compound & space group & method & Voigt–Reuss–Hill shear modulus [GPa] & Young's modulus E in the Hill approximation [GPa] & single-crystal elastic constant C11 [GPa] & single-crystal elastic constant C12 [GPa] & single-crystal elastic constant C13 [GPa] & single-crystal elastic constant C33 [GPa] \\
\hline
BeCdSn2Sb4 & I-42m & PBEsol & 23.56 & 60.64 & 71.00 & 35.96 & 36.87 & 65.92 \\